{"formula": "orthorhombic Ag₂GeTe₂S", "sg": "Cmc2₁, orthorhombic", "case": "(110) surface plane, terminated by GeTeS over Ag", "xc": "r2SCAN+rVV10", "surface relaxation Δz of the outer Te atoms (relative to the slab center, outward positive) [Å]": 0.15, "surface relaxation Δz of the outer Ge atoms (relative to the slab center, outward positive) [Å]": -0.56, "surface relaxation Δz of the outer S atoms (relative to the slab center, outward positive) [Å]": 0.07}
{"formula": "NbFeAs", "sg": "Pnma", "case": "(101) surface, ending in NbAs over Nb", "xc": "DFT-r2SCAN", "surface relaxation Δz of the outer Nb atoms (relative to the slab center, outward positive) [Å]": -0.44, "surface relaxation Δz of the outer As atoms (relative to the slab center, outward positive) [Å]": 0.17}
{"formula": "monoclinic SrGeO₃", "sg": "P2₁/c, monoclinic", "case": "(001) surface plane, terminated by SrO over O", "xc": "DFT-r2SCAN", "surface relaxation Δz of the outer O atoms (relative to the slab center, outward positive) [Å]": -0.07, "surface relaxation Δz of the outer Sr atoms (relative to the slab center, outward positive) [Å]": -0.38}
{"formula": "BaSbF5", "sg": "Pbcm", "case": "(100) surface, ending in 2 F over Sb", "xc": "DFT-r2SCAN", "surface relaxation Δz of the outer F atoms (relative to the slab center, outward positive) [Å]": -0.11}
{"formula": "orthorhombic YB₂C", "sg": "Pbam, orthorhombic", "case": "(201) surface plane, terminated by B over B and Y", "xc": "DFT-r2SCAN", "surface relaxation Δz of the outer B atoms (relative to the slab center, outward positive) [Å]": -0.55}
{"formula": "L10 TiGa", "sg": "P4/mmm, tetragonal", "case": "(101) surface plane, terminated by TiGa over TiGa", "xc": "DFT-r2SCAN", "surface relaxation Δz of the outer Ti atoms (relative to the slab center, outward positive) [Å]": -0.07, "surface relaxation Δz of the outer Ga atoms (relative to the slab center, outward positive) [Å]": 0.10}
{"formula": "orthorhombic VMn₂NiP₂", "sg": "Pmc2₁, orthorhombic", "case": "(010) surface plane, terminated by Mn over P", "xc": "DFT-r2SCAN", "surface relaxation Δz of the outer Mn atoms (relative to the slab center, outward positive) [Å]": -0.10}
{"formula": "half-Heusler ErAuSn", "sg": "F-43m", "case": "(110) surface, ending in ErAuSn over ErAuSn", "xc": "DFT-r2SCAN", "surface relaxation Δz of the outer Er atoms (relative to the slab center, outward positive) [Å]": -0.05, "surface relaxation Δz of the outer Au atoms (relative to the slab center, outward positive) [Å]": -0.09, "surface relaxation Δz of the outer Sn atoms (relative to the slab center, outward positive) [Å]": 0.22}
{"formula": "LaNi2Al5", "sg": "Immm", "case": "(100) surface, ending in LaNi2Al5 over LaNi2Al5", "xc": "DFT-r2SCAN", "surface relaxation Δz of the outer Ni atoms (relative to the slab center, outward positive) [Å]": -0.12, "surface relaxation Δz of the outer La atoms (relative to the slab center, outward positive) [Å]": -0.01, "surface relaxation Δz of the outer Al atoms (relative to the slab center, outward positive) [Å]": 0.01}
{"formula": "tetragonal SrIn₄", "sg": "I4/mmm, tetragonal", "case": "(101) surface plane, terminated by half a layer of Sr over In", "xc": "DFT-r2SCAN", "surface relaxation Δz of the outer Sr atoms (relative to the slab center, outward positive) [Å]": -0.56}
{"formula": "triclinic C₅H₁₀N₇NaO₂", "sg": "P1̄, triclinic", "case": "(101) surface plane, terminated by H (out of NaH) over O (out of H₂O), 2 H (out of H₂O), N, CN, Na (out of NaH) and N", "xc": "r2SCAN+rVV10", "surface relaxation Δz of the outer H atoms (relative to the slab center, outward positive) [Å]": -0.15}
{"formula": "ScGe2", "sg": "Cmcm", "case": "(001) surface, ending in ScGe2 over ScGe2", "xc": "DFT-r2SCAN", "surface relaxation Δz of the outer Sc atoms (relative to the slab center, outward positive) [Å]": 0.03}
{"formula": "MnP-type RuAs", "case": "(101) surface plane, terminated by As over As and 2 Ru", "xc": "DFT-r2SCAN", "surface relaxation Δz of the outer As atoms (relative to the slab center, outward positive) [Å]": -0.09}
{"formula": "hexagonal BaFe₂Al₉", "sg": "P6/mmm, hexagonal", "case": "(112̄0) surface plane, terminated by half a layer of Al over 2 Al and BaFe₂Al₃", "xc": "DFT-r2SCAN", "surface relaxation Δz of the outer Al atoms (relative to the slab center, outward positive) [Å]": -0.28}
{"formula": "rhombohedral KCu₄As₂", "sg": "R3̄m, rhombohedral", "case": "(0001) surface plane, terminated by half a layer of K over As", "xc": "DFT-r2SCAN", "surface relaxation Δz of the outer K atoms (relative to the slab center, outward positive) [Å]": -0.30}
{"formula": "B2 TiRh", "case": "(110) surface plane, terminated by TiRh over TiRh", "xc": "DFT-r2SCAN", "surface relaxation Δz of the outer Rh atoms (relative to the slab center, outward positive) [Å]": -0.21, "surface relaxation Δz of the outer Ti atoms (relative to the slab center, outward positive) [Å]": 0.07}
{"formula": "monoclinic K₂Co(HPO₃)₂·2H₂O", "sg": "C2/m, monoclinic", "case": "(201̄) surface plane, terminated by K over O", "xc": "r2SCAN+U", "surface relaxation Δz of the outer K atoms (relative to the slab center, outward positive) [Å]": -0.31}
{"formula": "LaCu13", "sg": "Fm-3c", "case": "(111) surface, ending in half a plane of La over 3 Cu", "xc": "DFT-r2SCAN", "surface relaxation Δz of the outer La atoms (relative to the slab center, outward positive) [Å]": -0.45}
{"formula": "ilmenite-type MgSnO3", "sg": "R-3", "case": "(01-12) surface, ending in 2 O over MgSn", "xc": "DFT-r2SCAN", "surface relaxation Δz of the outer O atoms (relative to the slab center, outward positive) [Å]": -0.03}
{"formula": "trigonal Mg₂Ga₂SeS₄", "sg": "P3̄m1, trigonal", "case": "(0001) surface plane, terminated by S over Ga", "xc": "r2SCAN+rVV10", "surface relaxation Δz of the outer S atoms (relative to the slab center, outward positive) [Å]": 0.01}
{"formula": "wurtzite CuI", "case": "(112̄0) surface plane, terminated by CuI over CuI", "xc": "r2SCAN+rVV10", "surface relaxation Δz of the outer Cu atoms (relative to the slab center, outward positive) [Å]": -0.77, "surface relaxation Δz of the outer I atoms (relative to the slab center, outward positive) [Å]": 0.14}
{"formula": "monoclinic K₃NdV₂O₈", "sg": "P2₁/m, monoclinic", "case": "(100) surface plane, terminated by half a layer of K over O", "xc": "DFT-r2SCAN", "surface relaxation Δz of the outer K atoms (relative to the slab center, outward positive) [Å]": -0.27}
{"formula": "TiTa2O6", "sg": "P42/mnm", "case": "(001) surface, ending in half a plane of TiO2 over TaO2", "xc": "DFT-r2SCAN", "surface relaxation Δz of the outer Ti atoms (relative to the slab center, outward positive) [Å]": -0.40}
{"formula": "tetragonal BaAg₄Te₃", "sg": "P4/mmm, tetragonal", "case": "(102) surface plane, terminated by Ag over AgTe", "xc": "r2SCAN+rVV10", "surface relaxation Δz of the outer Ag atoms (relative to the slab center, outward positive) [Å]": -2.37}